r2SCAN run on La8Ru3Ir (Cm) finished: maximum ρλ over the transport axes = 57.4 ×10⁻¹⁶ Ω m²
r2SCAN+U+rVV10 run on FeTa2F12 (P-1) finished: Vzz(Fe) = 18.5 ×10²¹ V/m², (Vxx − Vyy)/Vzz at the Fe site = 0.04, Vzz(Ta) = 7.23 ×10²¹ V/m², (Vxx − Vyy)/Vzz at the Ta site = 0.26, abs(CQ) for Ta = 554 MHz, highest-frequency Ta NQR line = 118 MHz
r2SCAN run on MgIr6P4 (P-6m2) finished: Vzz(Mg) = -0.18 ×10²¹ V/m², (Vxx − Vyy)/Vzz at the Mg site = 0.00, abs(CQ) for Mg = 0.844 MHz, highest-frequency Mg NQR line = 0.253 MHz
r2SCAN+rVV10 run on NaHgSb (P63mc) finished: N(EF) including spin-orbit coupling = 0.04 per eV per atom